Calculated properties

According to r²SCAN+rVV10, Nb3Cl7 (space group Cmce) has a shear modulus of 23 GPa and a modulus of elasticity in tension of 55 GPa.
According to r²SCAN, Ag15Hg(AsO4)(SO4)3Te4 (space group R3) has a volume of 17 Å^3/atom.
According to r²SCAN, MoOsC (space group Pnnm) has a total magnetic moment per atom of 0.0 Bohr magnetons per atom.
At the r²SCAN level, CoRuGa2 (space group Fm-3m) shows a max. atomic moment of 0.88 μ_B, a μ_0M of 0.00 T, a magnitude of the spin polarisation of the Fermi-level density of states of 0.00 % and an E(lowest non-FM order) − E(FM) of -27 meV per magnetic atom.
According to r²SCAN, Li6CdGe3Te2S8 (space group C2) has an E_form of -0.9 eV per atom.
According to HSE, Pb2HfS4 (space group Pbam) has a calculated E_g of 1.8 eV.
According to HSE, SnF3 (space group C2/c) has a calculated minimum direct band gap of 4.95 eV and a calculated E_gap with SO coupling of 4.94 eV.
According to r²SCAN, Sr4La2Bi2Zn3NiTa4O24 (space group P-1) has a crystallographic density D_x of 7.81 g/cc, an E_hull (compound itself excluded from the hull) of 38 meV/atom and a cohesion energy of 5.96 eV per atom.
At the r²SCAN level, AlNb3(PO4)6 (space group R3) shows a r2SCAN high-frequency relative permittivity of 3.23.
According to r²SCAN, GeO2 (space group C2/c) has a bulk elastic modulus of 32 GPa. Measurements on GeO2 (rutile structure, P42/mnm) find a bulk modulus of 257.6 GPa (298 K, adiabatic).
According to rev-vdW-DF2, Ga3O4F (space group C2/m) has a volume of 11 Å^3/atom.
At the r²SCAN with spin-orbit coupling, by independent particles and with the shift to HSE06's gap level, BiMg3Al5Te9 (space group P1) (gap: HSE06, wavelength: 589, thickness: 500) (remark: rough) shows an optical absorption coefficient at 589 nm including spin-orbit coupling of 0.95 per μm.
According to DFT-LDA, Ta2VSi2 (space group P4/mbm) has a total magnetic moment per atom of 0.0 Bohr magnetons per atom.
According to r²SCAN+D4, Ag2Au (space group Cmcm) has a crystallographic density D_x of 13.24 g/cc, an E_hull (compound itself excluded from the hull) of 31 meV/atom and an electronic density of states at the Fermi level N(E_F) of 0.24 per eV per atom.
At the HSE level, PbY6Ge2S14 (space group P3) shows a calculated E_g of 2.1 eV.
According to r²SCAN, lithiated spinel LiTiO2 has a volume of 9 Å^3/atom.
At the the study of adsorption in HSE06 (starting from r²SCAN+rVV10's structures) level, the (11-1) surface of Rb2VSe3 (space group C2/m) (slab: large) shows a DFT-HSE06 adsorption energy of atomic hydrogen of -0.03 eV.
At the GGA-PBEsol level, MgTi4C3N2 (space group R-3m) shows an E_form of -1.1 eV per atom.
At the r²SCAN+rVV10 level, ZnInO(PO4) (space group Pnma) shows a shear modulus of 47 GPa and a modulus of elasticity in tension of 127 GPa.
According to r²SCAN, Mg3AsN (space group Ibca) has a crystallographic density D_x of 3.04 g/cc, an E_hull (compound itself excluded from the hull) of 242 meV/atom, a cohesion energy of 3.21 eV per atom and an electronic density of states at the Fermi level N(E_F) of 0.02 per eV per atom.
According to r²SCAN, Mn4NiSb4 (space group I4/m) has a calculated E_g of 0.0 eV.
At the r²SCAN level, Ni2SiAs (space group P21/c) shows a total magnetic moment per atom of 0.0 Bohr magnetons per atom.
According to GGA-PBEsol, TiTaSi2 (space group P21/m) has a calculated E_g of 0.0 eV.
According to r²SCAN, Ta4NbWRe4 (space group I4/mmm) has an E_form of -0.4 eV per atom.